Computed values

TiSi [Pnma], interstitial F, most stable site, F next to 4 Ti and 4 Si / r2SCAN meta-GGA / lowest of the three local vibrational mode energies of F (host atoms fixed): 44 meV / second-lowest of the three local vibrational mode energies of F (host atoms fixed): 45 meV / highest F vibrational frequency ħω in the rigid-lattice approximation: 49 meV